Computed values

Within DFT (r2SCAN), Ba3SrNi4O8 (Imm2) (remark: doubtful) is found to have an electron band mass of 5.35 m_e.
Within MS1, LiFeF6 (R-3) is found to have a directional harmonic mean hole mass ⟨1/mh*⟩⁻¹ of 8.387 m_e and a maximum local spin moment of 2.386 μB.
In₂CaGe (Fm-3m, #225) was studied in vdW-DF-C09 (remark: without LO-TO splitting), where its maximum zone-center phonon frequency (no LO-TO splitting) equals 168 cm^-1.
FeCo₂Ni (I4/mmm, #139) was studied in BLYP, where its D(E) averaged from about 0.2 eV below to about 0.2 eV above EF equals 1.028 states/eV per atom, its mean Fermi velocity ⟨vF⟩ equals 3.049 10⁵ m/s, its spin polarisation in the vicinity of the Fermi level equals -71.32 % and its maximum local spin moment equals 2.701 μB.
IrF₄ (Fdd2, #43) (biaxial ε∥ = +0.5%, (100) plane) was studied in MACE-MPA-0 (machine-learned potential) (remark: doubtful: it relaxed to a cell whose proportions differ from the given one's by over 8%), where its volume per atom equals 14.3 A^3/atom.
PtZr₃S₆Se₂ (R-3m, #166) (uniaxial strain ε = -0.8% along [0001]) was studied in DFT-PBEsol, where its ΔE vs. the undeformed cell equals 0.337 meV/atom and its uniaxial stress (tension positive) equals -0.551 GPa.
Pb2MgZn3S6 (Pm) was studied in DFT-PBEsol (remark: doubtful), where its electron band mass equals 0.55 m_e.
Within hybrid DFT (HSE06), LiPd₂Sb (Fm-3m, #225) (same cell size and shape as YPd₂Sb) is found to have a calculated E_gap of 0.00 eV.
Within PET-OMat-S (machine-learned potential), Al₈NAs₄Sb₃ (R3m, #160) is found to have a volume per atom of 24.2 A^3/atom.
Within PBEsol+DMFT, Co₈NiIr (P3m1, #156) is found to have a maximum dynamically screened moment of a d shell in the paramagnetic state of 0.821 μB, a largest instantaneous d-shell moment m_inst of 1.618 μB and an effective mass enhancement of 2.082.
Within DFT-PBEsol, Sr₄GeTeSe₄ (I4/m, #87) (remark: doubtful) is found to have an electron band mass of 0.16 m_e.
ordered Mg₀.₄Zn₀.₆S (Imm2, #44) was studied in evGW0@PBEsol, where its calculated minimum direct energy gap equals 3.958 eV.
Within HSE12s, Sr₆In₂O (Fm-3m, #225) (remark: without LO-TO splitting) is found to have a maximum zone-center phonon frequency (no LO-TO splitting) of 258 cm^-1.
Within PBEsol+DMFT, RuNi₅Cu₂ (P-6m2, #187) (at 10 GPa) (remark: doubtful: differences from other cells or methods may come from unequal k-meshes, smearings or other settings) is found to have a maximum dynamically screened moment of a d shell in the paramagnetic state of 0.321 μB, a largest instantaneous d-shell moment m_inst of 1.572 μB and an effective mass enhancement of 2.131.
Within r2SCAN0, BaP₂O₆ (C2/c, #15) (same cell size and shape as BaAs₂O₆) is found to have a calculated minimum direct energy gap of 7.506 eV.
Within AM05+SOC, YSb (Pm-3m, #221) (same cell size and shape as LaSb) (remark: doubtful) is found to have a mean Fermi velocity ⟨vF⟩ of 3.231 10⁵ m/s.